Simulation summary

amorphous In-Ga-Zn oxide (In:Ga:Zn = 10:1:1), O atom (bonded to 2 In and 1 Ga at 1.88 to 2.40 Å), defect-free, quenched sample 4 | r2SCAN (remark: such values missed their lab check; a learned potential made the glass) | ¹⁷O C_Q 3.64 MHz | η (EFG) 0.55
a 5-layer stack of BN in Ab Bc Cb Bc Ca stacking, sites lettered from the bottom, anions in capitals | rev-vdW-DF2 (remark: not checked against measurements) | E<sub>v</sub> vs. top-surface vacuum level -5.762 eV | conduction band edge with respect to the vacuum level above the slab -1.673 eV